First-principles data

According to PBEsol, lattice diffusion of Si in Mo (remark: the same calculation in r2SCAN missed its lab check) has a migration barrier of the Si_Mo–V_Mo complex of 1.24 eV.